[r²SCAN+rVV10] a-B2O3–SiO2–GeO2 (31.6 mol% B2O3, 48.7 mol% SiO2, 19.7 mol% GeO2) (remark: a learned potential made the glass): ρ = 2.298 g/cm^3, modulus of elasticity in tension = 37.4 GPa, avg. CN of cations = 3.52, mean bond distance = 1.539 Å, formation energy per atom = -2.56 eV/atom
[r²SCAN+rVV10] a-HfO2–Ta2O5 (95.3 mol% HfO2, 4.7 mol% Ta2O5) (remark: a learned potential made the glass): ρ = 9.337 g/cm^3, modulus of elasticity in tension = 149 GPa, avg. CN of cations = 6.46, mean bond distance = 2.098 Å, formation energy per atom = -3.66 eV/atom
[r²SCAN+rVV10] amorphous Ge23P9Se68 (remark: a learned potential made the glass): ρ = 4.038 g/cm^3, modulus of elasticity in tension = 14.9 GPa, average atomic coordination = 2.55, mean bond distance = 2.360 Å, formation energy per atom = -0.135 eV/atom
[r²SCAN+rVV10] a-HfO2–MgO–Al2O3–La2O3 (70.5 mol% HfO2, 15.9 mol% MgO, 7.4 mol% Al2O3, 6.2 mol% La2O3) (remark: a learned potential made the glass): ρ = 7.864 g/cm^3, modulus of elasticity in tension = 132 GPa, avg. CN of cations = 6.03, mean bond distance = 2.125 Å, formation energy per atom = -3.60 eV/atom
[r²SCAN+rVV10] amorphous Zn44In30Ga26 oxide (remark: a learned potential made the glass): ρ = 6.003 g/cm^3, modulus of elasticity in tension = 105 GPa, avg. CN of cations = 4.73, mean bond distance = 2.025 Å, formation energy per atom = -1.75 eV/atom
[r²SCAN+rVV10] a-SiO2–MgO (93 mol% SiO2, 7 mol% MgO) (remark: a learned potential made the glass): ρ = 2.239 g/cm^3, modulus of elasticity in tension = 70.3 GPa, avg. CN of cations = 4.02, mean bond distance = 1.650 Å, formation energy per atom = -2.97 eV/atom
[r²SCAN+rVV10] a-In2O3-Ga2O3-ZnO (molar ratio 61.3:18.9:19.8) (remark: a learned potential made the glass): ρ = 6.517 g/cm^3, modulus of elasticity in tension = 108 GPa, avg. CN of cations = 5.31, mean bond distance = 2.100 Å, formation energy per atom = -1.81 eV/atom
[r²SCAN+rVV10] a-Al2O3–SiO2 (63.9 mol% Al2O3, 36.1 mol% SiO2) (remark: a learned potential made the glass): ρ = 3.030 g/cm^3, modulus of elasticity in tension = 130 GPa, avg. CN of cations = 4.48, mean bond distance = 1.780 Å, formation energy per atom = -3.14 eV/atom
[a learned potential] a-Si0.72Y0.17Sc0.11O1.13N0.49: ρ = 3.196 g/cm^3, number density = 77.28 atoms/nm³, cation coordination number (average) = 4.571
[r²SCAN+rVV10] a-ZnO–SnO2–Ga2O3 (69.8 mol% ZnO, 24.3 mol% SnO2, 5.8 mol% Ga2O3) (remark: a learned potential made the glass): ρ = 5.913 g/cm^3, modulus of elasticity in tension = 107 GPa, avg. CN of cations = 4.72, mean bond distance = 2.008 Å, formation energy per atom = -1.68 eV/atom
[a learned potential] a-Ga13As45Te42 (at.%): ρ = 5.117 g/cm^3, number density = 31.98 atoms/nm³, average coordination number Z = 2.845
[r²SCAN+rVV10] a-Si0.57Al0.24Zr0.19O0.77N0.74 (remark: a learned potential made the glass): ρ = 3.485 g/cm^3, modulus of elasticity in tension = 157 GPa, avg. CN of cations = 4.40, mean bond distance = 1.848 Å, formation energy per atom = -2.14 eV/atom
[r2SCAN] W73Pd14Ta13 metallic glass (at.%) (remark: a learned potential made the glass): ρ = 17.33 g/cm^3, average atomic coordination = 12.6, mean bond distance = 2.876 Å, formation energy per atom = 0.333 eV/atom
[r²SCAN+rVV10] a-Ge48Te52 (at.%) (remark: a learned potential made the glass): ρ = 5.561 g/cm^3, modulus of elasticity in tension = 30.9 GPa, average atomic coordination = 2.97, mean bond distance = 2.712 Å, formation energy per atom = 0.0615 eV/atom
[r²SCAN+rVV10] amorphous Hf79Zr11Lu10 oxide (remark: a learned potential made the glass): ρ = 9.051 g/cm^3, modulus of elasticity in tension = 148 GPa, avg. CN of cations = 6.39, mean bond distance = 2.121 Å, formation energy per atom = -3.73 eV/atom
[r²SCAN+rVV10] a-SnO2–WO3–Ga2O3 (70.3 mol% SnO2, 21.6 mol% WO3, 8.1 mol% Ga2O3) (remark: a learned potential made the glass): ρ = 6.427 g/cm^3, modulus of elasticity in tension = 102 GPa, avg. CN of cations = 5.61, mean bond distance = 2.006 Å, formation energy per atom = -1.87 eV/atom